Computed values

TASK predicts that Ba3MgPa2O9 (P-3m1) has a calculated excess of the least direct gap over the band gap in TASK of 0.08 eV.

r2SCAN meta-GGA predicts that NaCrF4 (P21/c) has a magnetic moment of 0.00 μB/atom.